Computed values

| formula | system | method | remark | transition level above valence band of GaN (0/-1) [eV] | transition level above valence band of GaN (-1/-2) [eV] |
|---|---|---|---|---|---|
| an N dangling bond (backed by three Ga) with added F near the interface of SiO2 on the polar faces of GaN | 1.0 Å into the GaN from interface 2, the N face, (000-1), of GaN against SiO2 | TASK | one site in one model; a lower structure may be missing; the passivant doesn't stay bonded at the defect; the defect moves or rebonds away from this site; the same calculation in HSE06 missed its lab check | 1.27 | 1.79 |